## Au$_{8}$AgPb$_{2}$ (C2/m, #12)
r2SCAN meta-GGA results
density of states within about 0.4 eV of the Fermi level: 0.305 states/eV per atom